WO2 (Pa-3) | DFT-PBE | electronic density of states near the Fermi level (within about 0.4 eV): 1.029 states/eV per atom
WP2 (Pa-3) | DFT-r2SCAN | electronic density of states near the Fermi level (within about 0.4 eV): 1.230 states/eV per atom | energy relative to the C2/m phase: 761.4 meV atom⁻¹